According to DFT-PBEsol, Ti6Si2B (space group P-62m) has a ρ(300 K) for 8 nm × 8 nm wire of 19.8 μΩ cm.

At the DFT-PBEsol level, Ti2SiC MAX phase shows a ρ(300 K) for 8 nm × 8 nm wire of 22.4 μΩ cm.

At the DFT-PBEsol level, SrPd3In2 (space group P6mm) shows a ρ(300 K) for 8 nm × 8 nm wire of 9.6 μΩ cm.

According to DFT-PBEsol, 1T-Ta2CS2 (space group P-3m1) has a ρ(300 K) for 8 nm × 8 nm wire of 43.3 μΩ cm.